Calculated properties

Within DFT (r2SCAN), a neutral S vacancy (next to 2 Sr and 3 Y) in SrYCuS₃ (space group P2₁/m) (36-atom host supercell) is found to have a net spin moment of the cell of 0.000 μB and a largest spin moment on one atom of 0.000 μB.

Within vdW-DF-C09, a neutral I vacancy (site 1 of 3) in TlIn₄I₅ (space group Immm) (30-atom host supercell) is found to have a net spin moment of the cell of 0.956 μB and a largest spin moment on one atom of 0.120 μB.

Within DFT-PBEsol, a Bi dopant on a Zr site in Hf₃ZrO₈ (space group I-42m) (substitution level 1/5) is found to have a net spin moment of the cell of 1 μB and a largest spin moment on one atom of 0.145 μB.

Within DFT (r2SCAN), neutral interstitial Ge in Mg₈SiGe₃ (space group Pm-3m) (24-atom host supercell) is found to have a net spin moment of the cell of 0.002 μB and a largest spin moment on one atom of 0.000 μB.

Within DFT (r2SCAN), a neutral Sc vacancy in YSc₂Al₃N₆ (space group P-3m1) (48-atom host supercell) (remark: doubtful: the moment doesn't fit the electron count, so bands are partly filled on this k-mesh) is found to have a net spin moment of the cell of 2.054 μB and a largest spin moment on one atom of 0.348 μB.

A neutral Zr vacancy (site 2 of 2) in Zn3Al2Zr3N8 (space group Cm) (32-atom cell) was studied in r2SCAN+rVV10, where its net spin moment of the cell equals 4 μB and its largest spin moment on one atom equals 0.896 μB.

Within r2SCAN+D3(BJ)-ATM, a Pt dopant on a vanadium site in high-pressure delta-V₂O₅ (x_Pt = 8.33%) is found to have a net spin moment of the cell of 1 μB and a largest spin moment on one atom of 0.422 μB.

Within DFT (r2SCAN), a neutral Rb vacancy (12-fold site) in Rb₃NiO₂ (space group P4₁2₁2) (24-atom host supercell) is found to have a net spin moment of the cell of 5 μB and a largest spin moment on one atom of 1.049 μB.

Pd substituting for Ag in AgC4N3 (space group Ima2) (1 in 4) was studied in rVV10, where its net spin moment of the cell equals 1 μB and its largest spin moment on one atom equals 0.544 μB.

A Br dopant on a Se site (site 1 of 3) in La₃CuSnSe₇ (space group P6₃) (substitution level 1/14) was studied in PBEsol+U (remark: doubtful: it relaxed to a cell whose proportions differ from the given one's by over 8%), where its net spin moment of the cell equals 0.500 μB and its largest spin moment on one atom equals 0.083 μB.

A Hg dopant on an Al site in MnIr₃Al₂ (space group P-3m1) (substitution level 1/12) was studied in DFT (r2SCAN) (remark: doubtful), where its net spin moment of the cell equals 25.27 μB.

Within DFT-PBEsol, a Ge dopant on an O site in CaO (x_Ge = 3.7%) is found to have a net spin moment of the cell of 2 μB and a largest spin moment on one atom of 0.793 μB.

Within DFT (r2SCAN), a Cr dopant on a Ru site in BaLaNiRuO₆ (space group I-4) (substitution level 1/4) is found to have a net spin moment of the cell of 18 μB and a largest spin moment on one atom of 1.770 μB.

A Cu dopant on a Mo site in ZrMo₂O₈ (space group P-3m1) (x_Cu = 25%) was studied in rev-vdW-DF2 (remark: doubtful: the moment doesn't fit the electron count, so bands are partly filled on this k-mesh), where its net spin moment of the cell equals 3.255 μB and its largest spin moment on one atom equals 0.811 μB.

As substituting for Mg in MgAl2O4 (space group Cmcm) (1 in 6) was studied in DFT (r2SCAN), where its net spin moment of the cell equals 1 μB and its largest spin moment on one atom equals 0.278 μB.

Within CAM-B3LYP, a neutral I-on-Ge antisite defect in KGeO₆I (space group P312) (54-atom host supercell) (remark: doubtful) is found to have a net spin moment of the cell of 1 μB.